amorphous InGaZnO4 (cooled at 270 K/ps), O atom (bonded to 2 In and 1 Ga; 1.81 Å from the defect) at an O vacancy (charge +2; the missing O was bonded to 1 In, 1 Ga and 1 Zn; nearest metals In at 1.9 Å, Zn at 2.0 Å, Ga at 2.5 Å, Ga at 3.1 Å and Ga at 3.3 Å) by r2SCAN (remark: not checked against measurements; a learned potential made the glass; without the cell's charged background, about 0.2 eV higher per unit of positive charge; with the core hole its sign may differ) -> initial-state O 1s binding-energy shift (relative to its element's mean in the defect-free film) 0.26 eV, initial-state O 1s binding-energy shift (relative to the same atom without the defect) 0.28 eV